ScInTe3 [Cmc21] was studied in r²SCAN+rVV10, where its formation enthalpy equals -0.9 eV/atom.

rhombohedral N4 Ti1 Zr3 [R$\bar{3}$m] was studied in r2SCAN, where its mass density equals 6.86 g cm⁻³, its signed distance to the hull of all other phases (positive above) equals 48 meV per atom, its atomisation energy per atom equals 7.02 eV/atom and its total density of states (TDOS) at E$_F$ equals 0.34 per eV per atom.

Within r2SCAN, Sr2PdGa3 [P-6m2] is found to have a cell volume per atom of 25 Å^3/atom.

The (311) surface of spinel MgSc2Se4 [Fd-3m] was studied in r²SCAN+rVV10, where its surface energy γ equals 0.8 J/m2.

Within r²SCAN+rVV10, rhombohedral Al2 S4 Sr1 [R$\bar{3}$m] is found to have a bulk elastic modulus of 40 GPa.

Within HSE06, monoclinic Hf3 O8 Sn1 [P2] is found to have a theoretical bandgap of 5.5 eV.

triclinic Hf3 Lu4 O12 [P$\bar{1}$] (temperature: 300) was studied in Boltzmann equation in PET-MAD, on a structure that the potential relaxed and DFT didn't, where its average κ$_L$ at 300 K (MLIP, BTE) equals 3.60 W/(m K), its lattice thermal conductivity along the most conductive direction at 300 K from the Boltzmann transport equation with a machine-learned potential equals 4.19 W/(m K), its lowest directional lattice thermal conductivity at 300 K from the Boltzmann transport equation with a machine-learning interatomic potential equals 3.16 W/(m K), its ratio of κ$_L$ along the most conductive direction to that along the least conductive at 300 K (Boltzmann transport, ML interatomic potential) equals 1.33, its isotopically pure mean κ$_L$ at 300 K (MLIP, BTE) equals 3.60 W/(m K) and its phonon ⟨Γ/ω⟩ at 300 K (MLIP, BTE) equals 2.50 %.

tetragonal As1 Se1 Th1 [P4/nmm] was studied in PBEsol, where its bulk elastic modulus equals 98 GPa.

ZrMoN2 [Pnma] was studied in r2SCAN, where its modulus of elasticity in shear equals 161 GPa and its E equals 407 GPa.

tetragonal Al2 Ge1 S1 [I$\bar{4}$2d] was studied in r2SCAN, where its highest principal lattice thermal conductivity (LTC) at 300 K from an r2SCAN phonon BTE calculation equals 17.46 W/(m K).

Within r²SCANh, tetragonal Al1 In2 P3 [I$\bar{4}$m2] is found to have a net magnetic moment μ of 0.0 μB/atom.

Within r2SCAN, a (110) slab of tetragonal Cd1 Mg1 Te4 Zn2 [I$\bar{4}$] is found to have a surface energy γ of 0.3 J/m2.

Within Meep, on r²SCAN, CsBaBi2 [Pmmm] is found to have an extinction ratio of the wire-grid polariser at a wavelength of 365 nm of 20.0 dB and a transmission of the wire grid at 365 nm of 67 %.

FeSiB [Cmcm] was studied in r2SCAN, where its largest atomic magnetic moment equals 2.49 μ_B, its J$_s$ equals 0.97 T, its absolute value of the spin polarization at E$_F$ equals 29 % and its energy of the lowest non-ferromagnetic order relative to the ferromagnetic state equals 85 meV per magnetic atom.

FeAs2O6 [P-31m] was studied in Boltzmann equation in the hybrid HSE06 (remark: without scattering by spins), where its HSE06 Boltzmann-transport lattice thermal conductivity anisotropy (highest/lowest direction) at 300 K equals 2.71, its min. principal κ$_L$ (300 K, BTE, HSE06) equals 8.07 W/(m K) and its orientation-averaged phonon thermal conductivity at 300 K calculated with the HSE06 hybrid functional equals 16.88 W/(m K).

trigonal O2 Ti1 [P$\bar{3}$m1] was studied in r2SCAN, where its formation enthalpy equals -3.2 eV/atom. Experimentally, O2 Ti1 (phase not stated) has a formation enthalpy of -944.7 kJ/mol, or -3.264 eV/atom (298 K).